DFT results

r2SCAN with semicore states predicts that an In atom (bonded to 6 O at 2.10 to 2.30 Å) in a-InGaZnO$_{4}$ model prepared by cooling at 270 K/ps (quenched structure 1, no defects) (remark: such values missed their lab check, which had only other elements; a learned potential made the glass) has a quadrupole coupling C_Q of ¹¹⁵In of 223 MHz.